{"compound": "neutral C atom interacting with a neutral I atom in vacuum", "system": "lowest electronic state found, head-on collision, by centre-of-mass energy", "method": "scalar-relativistic ωB97M-V", "remark": "not checked against measurements", "minimum interatomic separation R_min in a collision at 1 eV [Å]": 1.565, "minimum interatomic separation R_min in a collision at 3 eV [Å]": 1.498, "minimum interatomic separation R_min in a collision at 10 eV [Å]": 1.356, "minimum interatomic separation R_min in a collision at 30 eV [Å]": 1.166, "minimum interatomic separation R_min in a collision at 100 eV [Å]": 0.901, "minimum interatomic separation R_min in a collision at 300 eV [Å]": 0.656}